orthorhombic InGaPSb in Pmm2, no. 25, +1.2% biaxial strain parallel to (100) / SevenNet-l3i5+D3(BJ) (machine-learned potential) / average volume per atom 27.3 Å³/atom
orthorhombic MgCdSSe in Pmm2, no. 25 / PET-OMat-S (machine-learned potential) / ΔHf -0.98 eV per atom
monoclinic Ba4InNbO8 in C2/m, no. 12, at 3 gigapascals / r2SCAN / average volume per atom 16.2 Å³/atom
trigonal CrMoN2 in P-3m1, no. 164, P-3m1 ordered phase, 25% dissimilar pairs / r2SCAN (remark: doubtful: the cells may differ in a second way, such as a distortion that only some of them made, so their differences needn't come from the stated change) / mean density of states in a window of roughly ±0.4 eV centred on EF 0.619 states/eV per atom
tetragonal ordered In0.5Ga0.5Sb in P4/mmm, no. 123 / PBE / mean density of states in a window of roughly ±0.2 eV centred on EF 0.505 states/eV per atom / average electron speed at the Fermi level 9.283 10⁵ m/s
CSi3 in P3m1, -1.2% biaxial strain in the (0001) plane / GFN1-xTB (tight binding) / calculated band gap Eg 0.00 eV
hexagonal MoSSe in P-6m2, no. 187 / GFN1-xTB (tight binding) (remark: doubtful: it relaxed to a cell whose proportions differ from the given one's by over 8%) / effective mass of electrons 0.81 m_0
lutetium tritelluride (LuTe3), isolated sheet / PBEsol (remark: without LO-TO splitting) / highest Γ-point phonon frequency 168 cm⁻¹
trigonal Co3Ni4Si4 in P3m1, no. 156 / MACE-MPA-0 (machine-learned potential) / bulk modulus B0 199 GPa
hcp hafnium in P6_3/mmc, no. 194 / r2SCAN / mean density of states in a window of roughly ±0.2 eV centred on EF 0.667 states/eV per atom / average electron speed at the Fermi level 4.553 10⁵ m/s
orthorhombic Pb2SnSSe2 in Immm, no. 71, +1.5% [100] uniaxial strain / PBEsol / unit cell dimension a 4.286 Å / lattice parameter b 5.999 Å / c-axis lattice parameter 12.59 Å / crystal density 7.418 g/cm³ / average nearest-neighbour interatomic distance 2.964 Å / shortest Se nearest-neighbour distance 2.976 Å
monoclinic TaW3Ag in Cm, no. 8, -1% [001] uniaxial strain / r2SCAN / unit cell dimension a 13.41 Å / lattice parameter b 4.594 Å / c-axis lattice parameter 2.690 Å / crystal density 16.98 g/cm³ / average nearest-neighbour interatomic distance 2.690 Å / shortest Ag nearest-neighbour distance 2.690 Å
trigonal In4TeSeS2 in P3m1, no. 156 / PBE+D3(BJ) / softest optical mode frequency at q = 0 (negative if unstable) 20.34 cm⁻¹
4H-silicon carbide in P6_3mc, no. 186, at 15 gigapascals / HSE06 / calculated band gap Eg 3.23 eV [observed: SiC (4H, P63mc) at ambient pressure: band gap 3.26 eV (indirect)]
tetragonal Sr2ZrPbO6 in P4/mmm, no. 123 / MACE-MPA-0 (machine-learned potential) / softest optical mode frequency at q = 0 (negative if unstable) -178.7 cm⁻¹
rhombohedral lithium bismuthate (LiBiO3) in R3, no. 146 / SevenNet-l3i5 (machine-learned potential) / highest Γ-point phonon frequency of the simulation cell 571.1 cm⁻¹ / ΔE relative to the R3c configuration 101.2 meV per atom